Simulation summary

| Compound | Symmetry | Functional | Remark | Highest zone-center phonon [cm-1] |
|---|---|---|---|---|
| SrCuIn2Sn | I4mm | DFT (PBEsol) | without LO-TO splitting | 200 |